First-principles data

## OZn, H–N complex (H_i–N_O), net magnetization 1 μB (q = +1), 0 μB (q = 0), metastable geometry for q = +1
HISS results
remark: such values missed their lab check
relaxation energy (charge +1, from the geometry of charge 0): 1.04 eV
relaxation energy (charge 0, from the geometry of charge +1): 1.49 eV

## corundum (Al2O3), H–C complex (H_i–C_O), M_tot = 1 μ_B at q = -2, M_tot = 0 μ_B at q = -3
HISS results
remark: one charge is never the lowest (negative U); the pair isn't bound at some charges; such values missed their lab check
relaxation energy (charge -2, from the geometry of charge -3): 2.35 eV
Huang Rhys factor (charge -2, from the geometry of charge -3): 41
effective phonon energy (charge -2, along the -2/-3 configuration coordinate): 52 meV
relaxation energy (charge -3, from the geometry of charge -2): 2.64 eV
Huang Rhys factor (charge -3, from the geometry of charge -2): 47
effective phonon energy (charge -3, along the -2/-3 configuration coordinate): 51 meV

## HfZrO4 [Pc], Al on Zr's site, net spin 1 μB at charge 0 and 0 μB at charge -1
DFT (r2SCAN) results
remark: the same atoms are lower as another defect; from an extrapolated curve; such values missed their lab check
relaxation energy (charge 0, from the geometry of charge -1): 0.98 eV
Huang Rhys factor (charge 0, from the geometry of charge -1): 28

## bixbyite In2O3, Ca dopant on an In site (Ca_In), In site with 6 O ligands, mean bond length 2.18 Å, net spin moment 1 μB when the charge is 0 and 0 μB when it is -1
HISS results
remark: the same atoms are lower as another defect; from an extrapolated curve; such values missed their lab check
relaxation energy (charge 0, from the geometry of charge -1): 1.16 eV
Huang Rhys factor (charge 0, from the geometry of charge -1): 40

## zinc-blende SiGe [F-43m], vacancy of Si next to interstitial H, an ordered alloy, net spin 1 μB at charge 0 and 2 μB at charge -1
hybrid DFT (HSE06) results
remark: the spin is unsure; such values missed their lab check
relaxation energy (charge 0, from the geometry of charge -1): 0.14 eV
Huang Rhys factor (charge 0, from the geometry of charge -1): 15
effective phonon energy (charge 0, along the 0/-1 configuration coordinate): 10 meV
relaxation energy (charge -1, from the geometry of charge 0): 0.16 eV
Huang Rhys factor (charge -1, from the geometry of charge 0): 16
effective phonon energy (charge -1, along the 0/-1 configuration coordinate): 10 meV

## monoclinic Ga2O3, vacancy–S complex (V_Ga–S_O), with the Ga site 4-coordinated by O (⟨d⟩ = 1.84 Å) and the O site 3-coordinated by Ga (⟨d⟩ = 1.87 Å), net spin moment 0 μ_B at q = +1, 1 μ_B at q = 0
DFT (r2SCAN) results
remark: one charge is never the lowest (negative U); the same atoms are lower as another defect; it has rearranged away from the named sites; such values missed their lab check
relaxation energy (charge +1, from the geometry of charge 0): 2.24 eV
Huang Rhys factor (charge +1, from the geometry of charge 0): 33
effective phonon energy (charge +1, along the +1/0 configuration coordinate): 66 meV
effective phonon energy (charge 0, along the +1/0 configuration coordinate): 39 meV

## beta-N4Si3, H–C complex (H_i–C_N), at the N site with 3 Si neighbors (average distance 1.74 Å), spin moment 1 μB in the -1 charge state and 0 μB in the -2 charge state, with the -2 charge state in a metastable structure
DFT (r2SCAN) results
remark: one charge is never the lowest (negative U); the pair isn't bound at some charges; from an extrapolated curve; such values missed their lab check
relaxation energy (charge -2, from the geometry of charge -1): 1.40 eV
Huang Rhys factor (charge -2, from the geometry of charge -1): 25

## polar orthorhombic HfO2 [No. 29], N dopant on an O site (N_O), at the O site with 4 Hf neighbors (average distance 2.18 Å), spin moment 0 μB in the +5 charge state and 1 μB in the +4 charge state, with the +4 charge state in a metastable structure
HISS results
remark: it has rearranged away from the named sites; one charge is never the lowest (negative U); an unsure charge correction; a lower structure may be missing; such values missed their lab check
relaxation energy (charge +5, from the geometry of charge +4): 1.56 eV
Huang Rhys factor (charge +5, from the geometry of charge +4): 73
effective phonon energy (charge +5, along the +5/+4 configuration coordinate): 18 meV
relaxation energy (charge +4, from the geometry of charge +5): 1.52 eV
Huang Rhys factor (charge +4, from the geometry of charge +5): 68
effective phonon energy (charge +4, along the +5/+4 configuration coordinate): 19 meV